DFT results

the reaction RhCl(CO)2* + H* → Rh(CO)2* + HCl* on Rh(111) precovered with 11.9 H per nm², 1.01 nm² cell by RPBE//rev-vdW-DF2 (remark: no saddle was found on the path) → energy of the highest point on the proposed path relative to the reactants adsorbed separately 0.82 eV
H2O2 adsorbed on bare amorphous InGaZnO4, coverage 0.86 per nm², reacted: split into O2H (on Zn) and H (on O), 1 O-H bond opened by ωB97M-V//r²SCAN+rVV10 (remark: not checked against measurements; one small patch, and a learned potential made the glass; other products may be lower) → energy of reactive adsorption from the gas phase, negative for exothermic adsorption -1.72 eV